Calculated properties

DFT-r2SCAN predicts that Ni at the fcc Cu Σ17(410)[001] symmetric tilt grain boundary (one segregated atom for every 0.79 nm² of boundary) (remark: this method missed its lab check) has a segregation energy from a substitutional site in bulk Cu (negative if bound) (most stable site) of 0.00 eV.
DFT-r2SCAN predicts that Ta at the Cu(001)/TiN(001) coincidence interface (solute substitution for Cu at a distance of 3.0 Å from the interface plane, one solute per 0.83 nm², 13:9 surface-cell coincidence, 33.7° rotation, strain on TiN 1.5% and 1.5%) (remark: not checked against measurements; an idealized interface, with no sites tried inside the TiN) has a segregation energy from a substitutional site in bulk Cu (negative if bound) of -0.76 eV.
DFT-r2SCAN predicts that F at the Cu(111)/α-Al2O3(0001) coincidence interface with Al-terminated α-Al2O3 (one solute per 0.72 nm² of interface, lattice-matched at 13:4 surface cells with a 13.9° twist, mismatch strain of -4.2% and -4.2% taken up by Al2O3) (remark: not checked against measurements; an idealized interface, with no sites tried inside the Al2O3; the cell's two interfaces act on each other across the thin layer) has a segregation energy from a substitutional site in bulk Cu (negative if bound) (most stable site) of -2.46 eV.
DFT-PBEsol predicts that Hf at the coincidence heterointerface of Cu(111) on Si-terminated 3C-SiC(111) (one solute per 0.72 nm² of interface, lattice-matched at 13:9 surface cells with a 13.9° twist, mismatch strain of -1.4% and -1.4% taken up by SiC) (remark: not checked against measurements; an idealized interface, with no sites tried inside the SiC) has a segregation energy from a substitutional site in bulk Cu (negative if bound) (most stable site) of -0.88 eV.